First-principles data

Compound, System, Functional, Remark, Cl 3p character of the excess-electron orbital in the fragmented anion [%], C 2p character of the excess-electron orbital in the fragmented anion [%], RMS radius of the excess-electron orbital in the fragmented anion [angstrom]
gaseous C2H3Cl, name: chloroethylene, ωB97M-V//ωB97X-D3(BJ), the ion is at best metastable, 82, 14, 1.9